Computed values

optB88-vdW//rev-vdW-DF2 predicts that H2 on Mo(110) with 7.1 preadsorbed F atoms per nm² (in-plane cell area 1.12 nm²) (remark: the same calculation in rev-vdW-DF2 missed its lab check on clean surfaces; the layer rearranges into a higher form than its reference, and a lower one may exist; it may split as it lands) has a ΔΔE_ads vs. clean surface (positive = weaker binding) of 0.32 eV.
r2SCAN+rVV10//rev-vdW-DF2 gives H2 adsorbed on Ru(0001) precovered with 1.9 dmpd per nm² (1.59 nm² cell, dmpd: 2,4-dimethylpentadienyl) (remark: the same calculation in rev-vdW-DF2 missed its lab check on clean surfaces; an adsorbed state may be short-lived; it may split as it lands; the clean surface's cell may differ in width) a ΔΔE_ads vs. clean surface (positive = weaker binding) of 0.36 eV.
optB88-vdW//rev-vdW-DF2 gives chd adsorbed on Rh(111) precovered with 1.9 acac per nm² (1.57 nm² cell, acac: acetylacetonate, chd: 1,3-cyclohexadiene) (remark: the same calculation in rev-vdW-DF2 missed its lab check on clean surfaces; the clean surface's cell may differ in width) a ΔΔE_ads vs. clean surface (positive = weaker binding) of 0.33 eV.
r2SCAN+rVV10//rev-vdW-DF2 predicts that Al(C2H5)3 adsorbed on the CO-precovered (6.4 nm⁻²), Al/Ni-terminated NiAl(110) surface (in-plane cell area 0.94 nm²) (remark: the same calculation in rev-vdW-DF2 missed its lab check on clean surfaces; it binds differently on the clean surface) has a ΔΔE_ads vs. clean surface (positive = weaker binding) of 0.50 eV.